First-principles data

Y6Co2Rh intermetallic (space group C2/m) by r2SCAN => E_form -0.2 eV atom⁻¹